DFT results

anti-Ruddlesden-Popper Ba4Sb2O in I4/mmm, No. 139 was studied in HSE06 hybrid DFT, where its calculated band gap equals 1.2 eV.
Within HSE06 hybrid DFT, Cu2BeBr4 in I-42m, No. 121 is found to have a calculated band gap of 3.6 eV.